{"formula": "PbCdSeTe", "sg": "R3m", "case": "neutral Te antisite on the Se site, under -0.5% of biaxial strain in the (0001) plane, 28-atom cell", "xc": "PBE", "theoretical occupied-unoccupied gap [eV]": 0.066}
{"formula": "WMoO6", "sg": "P4cc", "case": "Ta substituting for W, 1 in 4", "xc": "PBEsol", "remark": "doubtful: the moment doesn't fit the electron count, so bands are partly filled on this k-mesh", "theoretical occupied-unoccupied gap [eV]": 0.000}
{"formula": "Ca2SrMgSi2", "sg": "P21/c", "case": "La substituting for Ca (8-fold site), 1 in 8", "xc": "PBEsol0", "theoretical occupied-unoccupied gap [eV]": 0.000}
{"formula": "ordered GaTe0.5Se0.5", "sg": "P3m1", "case": "neutral Te vacancy (site 2 of 2), 32-atom cell", "xc": "PBE+D3(BJ)", "theoretical occupied-unoccupied gap [eV]": 0.000}
{"formula": "Ba2SnTiO6", "sg": "Amm2", "case": "neutral Ti self-interstitial, 30-atom cell", "xc": "PBE", "theoretical occupied-unoccupied gap [eV]": 0.565}
{"formula": "ordered Hg0.5Zn0.5Te", "sg": "P63mc", "case": "neutral Zn antisite on the Hg site, 32-atom cell", "xc": "PBEsol", "theoretical occupied-unoccupied gap [eV]": 0.072}
{"formula": "4H-Ge", "xc": "PW91", "theoretical occupied-unoccupied gap [eV]": 0.000}
{"formula": "GaAlB2N4", "sg": "P3m1", "case": "Cd atom occupying a Ga lattice site, 1 in 4", "xc": "PBE", "theoretical occupied-unoccupied gap [eV]": 0.000}
{"formula": "CaFeSi2O6", "sg": "C2/c", "case": "N atom occupying an O lattice site (site 1 of 3), 8.33% N", "xc": "HSEsol", "theoretical occupied-unoccupied gap [eV]": 1.845, "net spin magnetic moment per cell [μ_B]": 9, "maximum atom-resolved spin moment [μ_B]": 3.960}
{"formula": "pyrite-type RuSe2", "case": "Ta atom occupying a Ru lattice site, 1 in 8", "xc": "PBEsol", "remark": "doubtful: the moment doesn't fit the electron count, so bands are partly filled on this k-mesh", "theoretical occupied-unoccupied gap [eV]": 0.000}
{"formula": "NiPS3", "sg": "C2/m", "case": "neutral C at an interstitial site, 30-atom cell", "xc": "r2SCAN+rVV10", "theoretical occupied-unoccupied gap [eV]": 0.146}
{"formula": "θ-Al2O3", "sg": "C2/m", "case": "N atom occupying an O lattice site (site 2 of 3), 8.33% N", "xc": "HSE06@PBE", "theoretical occupied-unoccupied gap [eV]": 3.450, "net spin magnetic moment per cell [μ_B]": 1, "maximum atom-resolved spin moment [μ_B]": 0.279}
{"formula": "ordered WS0.25Se1.75", "sg": "P3m1", "case": "neutral Se vacancy (site 6 of 7), 36-atom cell", "xc": "HSE06@PBE", "theoretical occupied-unoccupied gap [eV]": 0.772}
{"formula": "HfZrN2O", "sg": "Cm", "case": "neutral Hf vacancy (site 1 of 3), 30-atom cell", "xc": "HSE06@PBE", "theoretical occupied-unoccupied gap [eV]": 1.520}
{"formula": "ordered Mg2Si0.5Ge0.5", "sg": "R-3m", "case": "under +1.6% of biaxial strain in the (0001) plane ({111} on the underlying cubic axes)", "xc": "PBEsol", "theoretical occupied-unoccupied gap [eV]": 0.025}
{"formula": "Ta2NbN3", "sg": "R32", "case": "neutral Ta vacancy, 24-atom cell", "xc": "rSCAN", "remark": "doubtful: the moment doesn't fit the electron count, so bands are partly filled on this k-mesh", "theoretical occupied-unoccupied gap [eV]": 0.000}